{"compound": "tetragonal Sm2O2Te", "space_group": "I4/mmm, No. 139", "method": "r²SCAN", "static dielectric constant": 20.6}